Simulation summary

With r²SCAN+rVV10, we obtain for melt-quenched amorphous hafnium oxynitride (N/(N+O) = 0.48) (remark: a learned potential made the glass) a high-frequency dielectric constant ε_∞ of 6.05 and a static relative permittivity of 26.9.
With r²SCAN+rVV10, we obtain for amorphous Si53B22Ca18Y7 oxynitride with 30% N (remark: a learned potential made the glass) a high-frequency dielectric constant ε_∞ of 3.02 and a static relative permittivity of 9.29.